DFT results

an SnS-type monolayer of SnTe, at +2% biaxial strain, in a form that is relaxed from a start with the two planes slid opposite ways, and the metals close together between the chalcogens, on the polar form's lattice by DFT-LDA (remark: not checked against measurements; the gap closes, so it's sensitive to the k-mesh) -> E_tot w.r.t. the polar form 265.18 meV per 4-atom cell